DFT results

[r²SCAN] amorphous In-Ga-Zn-O (In:Ga:Zn = 3:2:1), O atom (bonded to 2 In, 1 Ga and 1 Zn; 3.69 Å from the defect) at interstitial H (charge +1; as a hydroxyl; nearest metals Zn at 2.3 Å, Ga at 2.4 Å, In at 2.6 Å, Ga at 3.0 Å and In at 3.0 Å) (remark: such values missed their lab check; a learned potential made the glass): ¹⁷O quadrupolar coupling constant C_Q = -2.59 MHz, EFG asymmetry parameter η = 0.61
[HSE06 on r²SCAN geometries] amorphous In-Ga-Zn oxide (In:Ga:Zn = 1:4:1), O atom (bonded to 2 Ga; 2.85 Å from the defect) at an O vacancy holding one H (charge -1; as H on metal; the missing O was bonded to 3 Ga; nearest metals Ga at 1.7 Å, Ga at 1.7 Å, Ga at 1.7 Å, Ga at 3.5 Å and Ga at 3.7 Å) (remark: such values missed their lab check; a learned potential made the glass; metals trap two of the electrons, and in HSE06 such forms are almost never as stable as charge +1): ¹⁷O quadrupolar coupling constant C_Q = -6.18 MHz